Calculated properties

Calculations on *CF$_{4}$ → *CF$_{3}$ + *F over Mo(110) with optB88-vdW//rev-vdW-DF2 (remark: the same calculation in rev-vdW-DF2 missed its lab check) yield an activation energy from the adsorbed reactant of 1.00 eV and an E$_{a}$,app (from the gas-phase reactant) of 0.80 eV.
Calculations on *CCN → *C2 + *N over Ru(10$\bar{1}$5) with r²SCAN+rVV10//rev-vdW-DF2 (remark: the same calculation in rev-vdW-DF2 missed its lab check) yield an activation energy from the adsorbed reactant of 1.57 eV.
Calculations on the reaction RuCl3* → RuCl2* + Cl* on Al-terminated RuAl(100) with r²SCAN+rVV10//rev-vdW-DF2 (remark: the same calculation in rev-vdW-DF2 missed its lab check; a bond is so stretched that an adsorbate may be little more than its pieces) yield an activation energy from the adsorbed reactant of 0.05 eV.
Calculations on surface decomposition of SiBr$_{2}$I$_{2}$* to SiBrI$_{2}$* + Br* on the Si termination of TiSi$_{2}$(111) in the C54 phase with rev-vdW-DF2 (remark: this method missed its lab check; the path may rise further; only an estimate, as no saddle converged; further bonds break past the saddle) yield an activation energy from the adsorbed reactant of 0.31 eV and an E$_{a}$,app (from the gas-phase reactant) of -0.37 eV.
With rev-vdW-DF2, we obtain for SiBrCl$_{2}$* → SiBrCl* + Cl* on the Si-terminated (10$\bar{1}$1) surface of hexagonal MoSi$_{2}$ (remark: this method missed its lab check; the surface itself rearranges) an activation energy from the adsorbed reactant of 0.30 eV.
With RPBE//rev-vdW-DF2, we obtain for the reaction Al(hfac)(CH3)* → Al(CH3)* + hfac* on Rh(211) (hfac: hexafluoroacetylacetonate) an activation energy from the adsorbed reactant of 1.05 eV.
With rev-vdW-DF2, we obtain for the reaction Rh(cyclo[CCHCHCHCH])(CO)2* → Rh(CO)2* + cyclo[CCHCHCHCH]* on Si-terminated MnP-type RhSi(011) (axes b < a < c) (remark: this method missed its lab check) an activation energy from the adsorbed reactant of 0.59 eV.
With rev-vdW-DF2, we obtain for the elementary step CH$_{3}$C* → CH$_{3}$* + C* on Al$_{3}$Sc(111) with mixed Al/Sc termination (remark: this method missed its lab check) an activation energy from the adsorbed reactant of 1.72 eV.
With rev-vdW-DF2, we obtain for the elementary step SiF$_{3}$CH$_{3}$* + * → CH$_{3}$* + SiF$_{3}$* on W(110) (remark: this method missed its lab check; DFT didn't follow the whole path) an activation energy from the adsorbed reactant of 0.53 eV and an E$_{a}$,app (from the gas-phase reactant) of 0.22 eV.
Calculations on the reaction AlI* → Al* + I* on the Al/Rh-terminated RhAl(110) surface with r²SCAN+rVV10//rev-vdW-DF2 (remark: the same calculation in rev-vdW-DF2 missed its lab check) yield an activation energy from the adsorbed reactant of 0.50 eV and an E$_{a}$,app (from the gas-phase reactant) of -3.12 eV.
Calculations on the dissociation of adsorbed acac into adsorbed CH$_{3}$C(O)CC(CH$_{3}$)O and H on Ir(111) (acac: acetylacetonate) with RPBE//rev-vdW-DF2 yield an activation energy from the adsorbed reactant of 0.32 eV.
Calculations on the reaction Co(CH3C(O)CHC(CH2)O)* → Co* + CH3C(O)CHC(CH2)O* on Si-terminated CoSi2(111) with RPBE//rev-vdW-DF2 (remark: the saddle has no imaginary mode on a rigid slab; the surface itself rearranges; the barrier may be too low, as DFT didn't follow the whole path) yield an activation energy from the adsorbed reactant of 0.54 eV.
With RPBE//rev-vdW-DF2, we obtain for the surface reaction Al(C$_{2}$H$_{5}$)Cl$_{2}$* → Al(C$_{2}$H$_{5}$)Cl* + Cl* on the Al-terminated γ-TiAl(110) surface an activation energy from the adsorbed reactant of 0.25 eV and an E$_{a}$,app (from the gas-phase reactant) of -0.71 eV.
Calculations on scission of surface-bound Al(CH$_{3}$)$_{2}$ into surface-bound Al(CH$_{3}$) and CH$_{3}$ on the Al/Ni termination of NiAl(110) with optB88-vdW//rev-vdW-DF2 (remark: the same calculation in rev-vdW-DF2 missed its lab check) yield an activation energy from the adsorbed reactant of 0.45 eV.